DFT results

wz-AlN with a cation-site Sc concentration of 25%, (0001) film at 0% biaxial strain, one quasi-random Al36Sc12N48 cell | r²SCAN+rVV10 (remark: not checked against measurements) | a-axis lattice constant: 3.220 Å | cell length c: 4.997 Å
scandium-doped wurtzite AlN, 16.7% of cation sites, column-ordered along the c direction, stress-free, Al40Sc8N48 cell | HSE06 | a-axis lattice constant: 3.182 Å | cell length c: 4.986 Å